Computed values

HSE12s gives MgBeMn2Te4 [R3m, No. 160] (remark: not the ground state) a conduction-band effective mass of 0.62 m0.

DFT-HSE06 predicts that La3NbO7 [Pnma] (+1.2% biaxial strain in the (100) plane) (remark: doubtful) has a conduction-band effective mass of 1.57 m0.

DFT-r2SCAN predicts that BaZnO2 [P3121] has a conduction-band effective mass of 0.39 m0.

MVS predicts that pyrite-type platinum dioxide has a conduction-band effective mass of 0.58 m0.

rev-vdW-DF2 gives bismuth oxyfluoride (BiOF) [P3m1, No. 156] a conduction-band effective mass of 1.74 m0.

DFT-r2SCAN gives Mg2Cd3S3Se2 [Imm2, No. 44] (uniaxial [001] strain of +1%) a conduction-band effective mass of 0.19 m0.

rVV10 gives C22H10Cl4N2 [P-1, No. 2] (pressurized to 1.5 GPa) a conduction-band effective mass of 1.53 m0.

optPBE-vdW predicts that SiP2O6F2 [P-3, No. 147] has a conduction-band effective mass of 0.56 m0.

DFT (LDA) gives HfSn2PtSe8 [P2/m, No. 10] (remark: doubtful: the gap is so narrow that the bands may be inverted) a conduction-band effective mass of 0.47 m0.

DFT (LDA) gives Au2HgSiSSe3 [Cm, No. 8] a conduction-band effective mass of 0.32 m0.

HISS gives C4H4N8 [P21/c, No. 14] (pressurized to 4 GPa) a conduction-band effective mass of 1.27 m0.

DFT-HSE06 gives InAsS4 [I-4, No. 82] a conduction-band effective mass of 0.92 m0.

AM05 predicts that CuAgAl2S2Te2 [C2, No. 5] (P1 chemical order, 50% hetero-pairs) has a conduction-band effective mass of 0.19 m0.

DFT-r2SCAN gives AlTiTaO6 [P42nm] a conduction-band effective mass of 1.43 m0.

GLLB-SC predicts that RuAsSe [P21, No. 4] (remark: doubtful) has a conduction-band effective mass of 0.73 m0.

Experiment gives Nb2O5 (phase not stated) an electron mass of 3 m_e (density-of-states). r²SCAN+rVV10 predicts that N-niobium pentoxide [C2/m, No. 12] has a conduction-band effective mass of 0.68 m0.

LDA+U gives ordered Mg0.5Zn0.5O [P3m1, No. 156] a conduction-band effective mass of 0.28 m0.

WC predicts that ordered MgSb0.5As1.5 [Cmc21, No. 36] (pressurized to 2 GPa) has a conduction-band effective mass of 0.36 m0.

rVV10 gives C12H10Cl2ZnN2O4 [P-1, No. 2] a conduction-band effective mass of 2.75 m0.

HSE06+D3 gives Al2Te2S3 [C2/m, No. 12] (fixed Ga2Te2S3 cell) (remark: doubtful: two programs disagree under rev-vdW-DF2) a conduction-band effective mass of 0.43 m0.

r²SCAN+D3(BJ) gives InAl5P2As4 [P3m1] (-1% biaxial strain in the (0001) plane) a conduction-band effective mass of 0.34 m0.

DFT-PBEsol predicts that titanite-type CaGe2O5 [C2/c] has a conduction-band effective mass of 0.34 m0.

DFT-PBEsol gives CsKLaBiS4 [P2/m, No. 10] (remark: doubtful) a conduction-band effective mass of 0.44 m0.

DFT-HSE06 gives La3CuZrS7 [P63] (+1.2% biaxial strain in the (10-10) plane) a conduction-band effective mass of 0.70 m0.

DFT (LDA) predicts that C2HCl5 [Pnma, No. 62] (uniaxial ε_[001] = +2.4%, ε_⊥ = 0) has a conduction-band effective mass of 2.03 m0.

r²SCAN+rVV10 gives SnPt3S8 [C2/m] (+1.2% biaxial strain in the (100) plane) a conduction-band effective mass of 0.42 m0.

DFT-PBEsol predicts that Sr3Lu4O9 [R3] has a conduction-band effective mass of 0.39 m0.

r²SCAN+D3(BJ) gives Sn3SiS4Se4 [P2/m, No. 10] (+0.75% (100) biaxial strain) a conduction-band effective mass of 0.38 m0.

DFT (LDA) predicts that C18H12Br4 [P-1, No. 2] has a conduction-band effective mass of 0.63 m0.

DFT-r2SCAN gives sodium octafluorotantalate (Na3TaF8) [C2/c, No. 15] (remark: doubtful) a conduction-band effective mass of 7.52 m0.

WC predicts that rhombohedral KNbO3 [R3m] (-3% biaxial strain in the (11-20) plane) has a conduction-band effective mass of 0.40 m0.

mBEEF gives CaSnS2 [Imma, No. 74] (remark: doubtful: the gap is so narrow that the bands may be inverted) a conduction-band effective mass of 0.08 m0.